PBEsol predicts that the band of the antisymmetric C-H stretch of CH3 bonded to Si (6 modes per cell) at the reacting site before the step O-SiMe3* + ZrCp(NMe2)3 → O-Zr(C5H5)(NMe2)2* + SiMe3(NMe2) (earlier: SiMe3(NMe2) binds at O-H and loses NMe2 as HNMe2) on hydroxylated α-cristobalite SiO2(101) (single silanols, 4.9 OH/nm²) (1.6 nm² cell) (remark: not checked against measurements; rough, from few k-points) has an IR band intensity per simulation cell (sum over both field directions parallel to the surface) of 15 km/mol.